Computed values

Task: estimate the r2SCAN result for the (001) facet of MnIr₂Te₆ (space group C2/m, no. 12) (outermost layer half a layer of Mn, subsurface Te).
Answer: on-site magnetic moment μ of the outermost Mn atoms 3.87 Bohr magnetons

Task: estimate the r2SCAN result for the (100) surface of Eu3Ag2 (space group P4/mbm) (ending in half a plane of Eu over Ag).
Answer: on-site magnetic moment μ of the outermost Eu atoms 7.04 Bohr magnetons

Task: estimate the r²SCAN+U result for the (010) surface of LuMoO4 (space group C2/c) (ending in 2 O over Lu).
Answer: on-site magnetic moment μ of the outermost Mo atoms 0.45 Bohr magnetons

Q: What does r²SCAN+rVV10 give for the (010) facet of Ag₂FeSnSe₄ (space group Pmn2₁, no. 31) (outermost layer 2 Se, subsurface 2 Ag)?
A: The on-site magnetic moment μ of the outermost Fe atoms is 3.34 Bohr magnetons.

Task: estimate the r2SCAN result for the (101) facet of alpha-CeIr₂Si₂ (outermost layer Si, subsurface Ir).
Answer: on-site magnetic moment μ of the outermost Ce atoms 0.91 Bohr magnetons

Task: estimate the r2SCAN result for the (001) facet of ErTiSi (space group P4/nmm, no. 129) (outermost layer Er, subsurface Si) (remark: 4f moments left out).
Answer: on-site magnetic moment μ of the outermost Ti atoms 0.63 Bohr magnetons

Q: What does r2SCAN give for the (100) facet of CsAgF₃ (space group I4/mcm, no. 140) (outermost layer F, subsurface CsAgF)?
A: The on-site magnetic moment μ of the outermost Ag atoms is 0.40 Bohr magnetons.

Task: estimate the r2SCAN result for the (110) facet of cubic perovskite EuPdH₃ (outermost layer half a layer of H, subsurface EuPdH).
Answer: on-site magnetic moment μ of the outermost Eu atoms 6.70 Bohr magnetons

Task: estimate the r2SCAN result for the (001) facet of BaCr(PO₄)₂ (space group C2/m, no. 12) (outermost layer half a layer of Ba, subsurface O).
Answer: on-site magnetic moment μ of the outermost Cr atoms 1.71 Bohr magnetons

Q: What does r2SCAN give for the (11-20) surface of Mn2Fe(CN)6 (space group P-31m) (ending in N (out of C2N) over half a plane of C, 2 N, 2 C (out of C2N) and Mn2Fe)?
A: The on-site magnetic moment μ of the outermost Mn atoms is 3.92 Bohr magnetons.

Q: What does r2SCAN give for the (20-21) surface of MnPdSi (space group P-62m) (ending in half a plane of Pd over MnSi, pattern: 1 of 2 that end so)?
A: The on-site magnetic moment μ of the outermost Mn atoms is 3.96 Bohr magnetons.

Task: estimate the r2SCAN result for the (0001) facet of Eu₃Cu₂Zn₂P₄ (space group P3̄m1, no. 164) (outermost layer Zn, subsurface P).
Answer: on-site magnetic moment μ of the outermost Eu atoms 6.79 Bohr magnetons

Task: estimate the r2SCAN result for the (011) facet of Nd₂US₅ (space group Pnma, no. 62) (outermost layer Nd, subsurface S) (remark: 4f moments left out).
Answer: on-site magnetic moment μ of the outermost U atoms 1.85 Bohr magnetons

Q: What does r2SCAN give for the (100) surface of GdH2 (space group Fm-3m) (ending in half a plane of Gd over 2 H)?
A: The on-site magnetic moment μ of the outermost Gd atoms is 6.89 Bohr magnetons.

Q: What does r2SCAN give for the (103) surface of MnCo2Al3 (space group P4/mmm) (ending in MnCo2Al3 over MnCo2Al3)?
A: The on-site magnetic moment μ of the outermost Co atoms is 1.04 Bohr magnetons and the on-site magnetic moment μ of the outermost Mn atoms is 3.73 Bohr magnetons.

Task: estimate the r²SCAN+U result for the (101̄1) facet of MgCrF₆ (space group R3̄, no. 148) (outermost layer half a layer of Mg, subsurface F).
Answer: on-site magnetic moment μ of the outermost Cr atoms 1.56 Bohr magnetons

Task: estimate the r2SCAN result for the (010) facet of Mn₂Ir (space group Cmcm, no. 63) (outermost layer Mn, subsurface Ir).
Answer: on-site magnetic moment μ of the outermost Mn atoms 4.14 Bohr magnetons

Task: estimate the r²SCAN+rVV10 result for the (001) facet of Cs₄MnAs₂S₈ (space group P1̄, no. 2) (outermost layer Cs, subsurface 2 S).
Answer: on-site magnetic moment μ of the outermost Mn atoms 4.39 Bohr magnetons

Task: estimate the r2SCAN result for the (110) facet of Co₂VSn (space group Fm3̄m, no. 225) (outermost layer Co₂VSn, subsurface Co₂VSn).
Answer: on-site magnetic moment μ of the outermost Co atoms 1.27 Bohr magnetons and on-site magnetic moment μ of the outermost V atoms 0.49 Bohr magnetons

Q: What does r2SCAN give for the (100) facet of KNaGdNbO₅ (space group P4/nmm, no. 129) (outermost layer 2 O, subsurface KNaGdNbO)?
A: The on-site magnetic moment μ of the outermost Gd atoms is 6.83 Bohr magnetons.

Q: What does r2SCAN give for the (111) facet of spinel MnSc₂S₄ (outermost layer half a layer of Sc, subsurface Mn and 3 S)?
A: The on-site magnetic moment μ of the outermost Mn atoms is 4.08 Bohr magnetons.

Task: estimate the r2SCAN result for the (112) surface of CeCoIn5 (space group P4/mmm) (ending in 2 In over CeCoIn).
Answer: on-site magnetic moment μ of the outermost Ce atoms 1.09 Bohr magnetons and on-site magnetic moment μ of the outermost Co atoms 1.58 Bohr magnetons

Q: What does r²SCAN+rVV10 give for the (100) facet of GdTe₂ (space group P4/nmm, no. 129) (outermost layer half a layer of GdTe₂, subsurface GdTe₂)?
A: The on-site magnetic moment μ of the outermost Gd atoms is 7.04 Bohr magnetons.

Q: What does r²SCAN+U+rVV10 give for the (010) facet of Mn(SO₄)₂ (space group C2/m, no. 12) (outermost layer 2 O, subsurface MnS₂O₄)?
A: The on-site magnetic moment μ of the outermost Mn atoms is 2.75 Bohr magnetons.

Task: estimate the r2SCAN result for the (131) facet of CeNiGe₂ (space group Cmcm, no. 63) (outermost layer Ni, subsurface Ge).
Answer: on-site magnetic moment μ of the outermost Ce atoms 0.99 Bohr magnetons

Task: estimate the r²SCAN+U result for the (001) facet of LiCrP₂O₇ (space group P2₁, no. 4) (outermost layer O, subsurface PO and O).
Answer: on-site magnetic moment μ of the outermost Cr atoms 2.34 Bohr magnetons

Q: What does r²SCAN+U give for the (010) facet of BaNiF₄ (space group Cmc2₁, no. 36) (outermost layer F, subsurface F and Ba)?
A: The on-site magnetic moment μ of the outermost Ni atoms is 1.72 Bohr magnetons.

Q: What does r2SCAN give for the (010) facet of GdReB₄ (space group Pbam, no. 55) (outermost layer B, subsurface B and Gd)?
A: The on-site magnetic moment μ of the outermost Gd atoms is 6.98 Bohr magnetons.

Task: estimate the r²SCAN+U+rVV10 result for the (001) facet of β-K2SO4-type Rb₂CoCl₄ (outermost layer Rb, subsurface 2 Cl).
Answer: on-site magnetic moment μ of the outermost Co atoms 2.56 Bohr magnetons

Q: What does r²SCAN+U give for the (100) facet of CaNiP₂O₇ (space group P1̄, no. 2) (outermost layer O, subsurface O and O)?
A: The on-site magnetic moment μ of the outermost Ni atoms is 1.70 Bohr magnetons.

Task: estimate the r2SCAN result for the (0001) facet of NiAs-type CrSb (outermost layer half a layer of Cr, subsurface Sb).
Answer: on-site magnetic moment μ of the outermost Cr atoms 3.65 Bohr magnetons

Task: estimate the r²SCAN+rVV10 result for the (010) surface of NpI3 (space group Cmcm) (ending in I over 2 I).
Answer: on-site magnetic moment μ of the outermost Np atoms 3.86 Bohr magnetons